When Pb2ZrTiO6 (lead zirconium titanium oxide) [P4/mmm] is calculated with mBJ, the hole conductivity effective mass (directional harmonic mean) is 0.572 m₀.
We ran GFN1-xTB (tight binding) on β-Si3N4 [P63/m] (-0.75% uniaxial strain along [0001]) and found that its hole conductivity effective mass (directional harmonic mean) is 1.719 m₀, its E(ε) − E(0) is 0.653 meV/atom and its uniaxial stress (+ tensile, − compressive) is -2.468 GPa.